{"compound": "AgMn2InTe4", "space_group": "I-42m", "system": "neutral point defect Va(Mn), manganese-rich environment", "method": "r²SCAN+rVV10", "formation energy before relaxation [eV]": 2.66, "Δμ_tot [Bohr magnetons]": 3}